Calculated properties

crystal & symmetry & case & theory & remark & result \\
\hline
Zn5Cd2Te7 & R3m, no. 160 & antimony at the cadmium position (SbCd) (site 1 of 2), sublattice concentration 1/6 & DFT-PBEsol & doubtful & total magnetic moment per cell 0.333 μB; maximum site-projected spin moment 0.086 μB \\
AlAgS2 & P3m1, no. 156 & bismuth at the sulfur position (BiS) (4-fold site), dopant: Bi, 5.56% & DFT-HSE06 & doubtful & total magnetic moment per cell 1 μB \\
Ti2Al2GeO9 & C2/m, no. 12 & hydrogen at the oxygen position (HO) (site 3 of 7), sublattice concentration 1/18 & DFT (LDA) & doubtful & total magnetic moment per cell 0.500 μB; maximum site-projected spin moment 0.192 μB \\
FeSrO2Cl & C2/m, no. 12 & neutral oxygen-site vacancy (VO) (3-fold site), calculated in a cell of 30 atoms & DFT-r2SCAN & not the ground state & total magnetic moment per cell 28 μB; maximum site-projected spin moment 3.881 μB \\